Calculated properties

Task: estimate the r²SCAN result for orthorhombic NiZnMg2O4 [Cmmm] (remark: not the ground state).
Answer: modulus of rigidity (Hill average) 109.6 GPa, Young's modulus (Voigt–Reuss–Hill average) 274.6 GPa, largest local spin magnetic moment μ_spin 1.652 μB, formation energy referenced to the Cmmm phases of Mg3NiO4 and Zn3NiO4 -5.239 meV per atom, Hill-averaged Poisson ratio 0.253 and polycrystalline longitudinal sound velocity 7.935 km/s

Q: What does DFT-LDA give for a neutral Cu-on-Se antisite defect (Cu_Se) (next to 3 Cu and 1 Ge) in tetragonal Cu6TiGeSe8 [I-4m2] (32-atom cell, from the pure elements) (remark: doubtful: it includes the strain energy of another functional's geometry)?
A: The ΔE_f is 2.47 eV.

Task: estimate the HSE result for Cd on the Al site (Cd_Al) in tetragonal Sn3AlIr4La2 [P-4m2] (1 in 4).
Answer: average DOS within approximately ±0.4 eV of the Fermi level 0.481 states/eV per atom

Task: estimate the optB88-vdW result for the (010) surface of V5Si [Cmmm] (6.1 Å film) (remark: doubtful: it includes the strain energy of another functional's geometry).
Answer: surface energy γ 3.17 J/m2

Q: What does HSE give for Sb on the P site (Sb_P) (site 1 of 2) in monoclinic YNaP2O7 [P2_1] (1 in 8)?
A: The substitution energy E_sub is 5.42 eV.

Task: estimate the GGA-PBEsol result for Se on the S site (Se_S) (site 1 of 3) in a sheet of AlInS3 (1 in 24).
Answer: ionization energy 6.76 eV

Task: estimate the HSE result for a film with its surfaces parallel to the (0001) planes of AgPd2Sc4 (about 15 Å thick (on the ordered crystal's own axes), with Lu for the outermost Sc).
Answer: theoretical bandgap energy 0.00 eV

Task: estimate the vdW-DF-C09 result for the (110) surface of Mg2TiAu3 [P4/mmm] (8.9 Å film) (remark: doubtful).
Answer: spin polarization near the Fermi level 5.46 %

Q: What does SOGGA give for Mn substituting for V in Ta2VFe3 [R-3m] (1 in 4)?
A: The average DOS within approximately ±0.4 eV of the Fermi level is 1.258 states/eV per atom, the spin polarization near the Fermi level is -10.18 %, the net spin magnetization integrated over the cell is 16.13 μB and the largest local spin magnetic moment μ_spin is 1.544 μB.

Q: What does r²SCAN give for the (11-20) surface of Y4InSnC2 [P-6m2] (7.1 Å film)?
A: The work function φ is 2.28 eV.

Task: estimate the HSE result for rhombohedral PrC3O6H3 [R3m] (remark: doubtful).
Answer: theoretical largest E_g near the Fermi energy 5.099 eV

Task: estimate the MACE-MPA-0 (machine-learned potential) result for the (0 1 0) face of orthorhombic Cu5CoTi6 [Cmm2] (6.5 Å film).
Answer: surface energy γ 1.61 J/m2

Task: estimate the DSH result for YGe2TaO8 [I-4].
Answer: theoretical largest E_g near the Fermi energy 6.034 eV and theoretical E_gap (HOMO-LUMO) 6.034 eV

Q: What does GGA-PBEsol give for Be on the Fe site (Be_Fe) in linzhiite (FeSi2) (1 in 8)?
A: The substitution energy E_sub is 2.23 eV.

Task: estimate the GGA-PBEsol result for monoclinic Zn2BeMgTe4 [Pm].
Answer: electron band mass 0.16 mₑ

Task: estimate the PET-OMAD-S (machine-learned potential) result for Ca2Cu4Ga3Si [P-4m2].
Answer: elastic stiffness coefficient c44 27.24 GPa and Hill-averaged Poisson ratio 0.347

Q: What does r²SCAN give for tetragonal Nb5B2P [I4/mcm]?
A: The heat of formation is -0.86 eV/atom.

Q: What does PBEsol+U+SOC give for GdSn2 [Cmcm]?
A: The magnetic moment per atom is 2.37 Bohr magnetons per atom.

Task: estimate the MGGAC result for the (0 0 1) face of orthorhombic WZrSi [Pnma] (8.2 Å film).
Answer: average DOS within approximately ±0.2 eV of the Fermi level 0.680 states/eV per atom

Task: estimate the PET-MAD-S 1.6 (machine-learned potential) result for orthorhombic Al2GaPdLa [Imm2].
Answer: B_0 76 GPa

Q: What does DFT-LDA give for the (1 0 0) face of tetragonal MgS [P4_2/mnm] (10.2 Å film)?
A: The surface energy γ is 0.54 J/m2.

Task: estimate the SCAN+rVV10 result for a neutral Se-site vacancy (V_Se) (next to 1 Pt and 2 Sn) in a sheet of PtSn2S4Se2 (27-atom cell) (remark: doubtful).
Answer: ionization energy 5.92 eV

Q: What does GGA-PBEsol give for a neutral Pu-site vacancy (V_Pu) (15-fold site) in rhombohedral PuB2C [R-3m] (24-atom cell)?
A: The average nearest-neighbor outward relaxation at the defect site is 0.048 Å and the maximum atomic displacement in the host lattice is 0.163 Å.

Task: estimate the HISS result for a neutral S-on-Se antisite defect (S_Se) in monoclinic SnCdCu2S3Se [Cm] (32-atom cell).
Answer: theoretical E_gap (HOMO-LUMO) 1.441 eV